First-principles data

| crystal | system | theory | largest C-Fe-N angle [degrees] |
|---|---|---|---|
| gaseous Fe(CO)3(NCMe)⁻ | doublet, anion of: (acetonitrile)tricarbonyliron | ωB97X-D3(BJ) | 117 |